Computed values

- RuB3 (No. 187): isotropic Eliashberg theory in PBEsol isotropic Eliashberg Tc 3.5 K
- HfTa3Ge2 (No. 99): GGA-PBE formation enthalpy -0.38 eV/atom
- Ti2CuAlB5 (No. 63): r²SCAN volumetric mass density 4.86 g/cm^3, energy above the lowest-energy combination of other phases 35 meV per atom, cohesive energy per atom 6.07 eV/atom, density of states at the Fermi level 0.13 per eV per atom
- LuIr7 (No. 225): GGA-PBE calculated energy band gap 0.00 eV
- GdRu2SiC (No. 63): GGA-PBE maximum magnetic moment on an individual atom 6.90 μB, magnetization 0.00 T, absolute spin polarisation at the Fermi level 0.0 %, E(lowest non-FM order) − E(FM) -3 meV per magnetic atom
- Na3CoO4 (No. 121): r²SCAN formation enthalpy -1.36 eV/atom
- Sr2CeIrO6 (No. 14): GGA-PBE magnetic moment 0.10 μB per atom
- HoNiSi (Pnma): r²SCAN formation enthalpy -0.86 eV/atom